Simulation summary

Within r2SCAN, a slab cut parallel to the (10-10) plane of Hf2Mn3Fe (slab thickness of about 12 Å, indexed in the ordered cell, Mn atoms nearest the surface replaced with Co) (remark: doubtful) is found to have a net magnetic moment μ of 0.6 μ_B/atom.

tetragonal Cr3Ru (110) (P4/mmm, #123) (8.0 Å thin film) was studied in r²SCAN+rVV10 (remark: doubtful: the run may have ended in a false, metastable or unconverged electronic or spin state), where its net magnetic moment μ equals 1.5 μ_B/atom.